Crystal & Symmetry & Functional & Directionally averaged hole effective mass (harmonic mean) [m₀] \\
\hline
La2Te3 & R-3c & r²SCAN+D3(BJ) & 0.623 \\
KHSe & I4mm & rev-vdW-DF2 & 0.898 \\